compound; symmetry; case; functional; remark; result
Ba2Ge3NiPt4; #115; neutral V_Ge (5-fold site), relative to the pure elements, supercell of 30 atoms; r2SCAN+rVV10; -; E_f 1.66 eV
Al2Au4CuMg (10-10) surface; #166; slab thickness = 5.1 Å; PBEsol; doubtful: the cells may differ in a second way, such as a distortion that only some of them made, so their differences needn't come from the stated change; density of states within about 0.2 eV of the Fermi energy 0.340 states/eV per atom
CoV8; #139; -; r²SCAN; -; "lattice parameter a 8.785 Å; c lattice constant 2.979 Å; theoretical density 6.739 g/cm³; mean nearest-neighbour distance 2.534 Å; separation of the closest pair of atoms 2.532 Å"
scheelite LuNbO4; I41/a; (001) surface, 10.7 Å film; HSE06; -; calculated min. direct gap 5.342 eV
Nb8Ta3; #12; Hf_Ta (site 1 of 2), dopant: Hf, 16.7%; HSE06; -; density of states within about 0.4 eV of the Fermi energy 1.129 states/eV per atom
HfRh4SiZn2; #123; As_Si, 1/4 substitution; r²SCAN; -; "lattice parameter a 4.169 Å; c lattice constant 6.458 Å; average of the 8 shortest interatomic distances from the doping site 2.566 Å; relative change in volume per atom 0.828 %"
MoP2; Cmc21; -; HSE06; -; density of states within about 0.4 eV of the Fermi energy 0.125 states/eV per atom
Cu2MgSe2 (11-20) surface; #166; slab thickness = 15.7 Å; r²SCAN; -; electron affinity 4.09 eV
Ca5In; #123; Mg_In, 1/4 substitution; r²SCAN; -; density of states within about 0.4 eV of the Fermi energy 0.900 states/eV per atom
TiWB2; Pmc21; -; PBEsol+DMFT; -; "maximum dynamically screened moment of a d shell in the paramagnetic state 0.069 μB; largest instantaneous d-shell moment m_inst 1.557 μB; quasiparticle mass enhancement factor m*/m_b 1.044"
AuInSn; #8; Zn_In (site 2 of 4), 1/12 substitution; PET-OMAD-S (machine-learned potential); -; substitutional energy 0.24 eV
Al2BiPd9; #123; Ni_Pd (site 1 of 4), 1/36 substitution; HSE12s; -; density of states within about 0.4 eV of the Fermi energy 0.396 states/eV per atom